Simulation summary

Formula & System & Theory & Remark & Activation barrier (from the adsorbed state) [eV] \\
\hline
dried amorphous SiO$_{2}$ with 1.4 × 10¹⁴ free OH/cm² and strained, exposed surface Si & reaction Si2H6 → SiH2(SiH3)* + H* (opening one of the surface's Si-O bonds), 1.45 nm² cell & optB88-vdW//r2SCAN+rVV10 & r2SCAN+rVV10 missed its lab check on barriers; a lower, reacted state exists; one patch of a glass that a learned potential made; the slab has a lower form & 0.45 \\